Calculated properties

When Na2SnGeF4Br2 (Pm) is calculated with HSE06, the calculated Eg is 4.4 eV.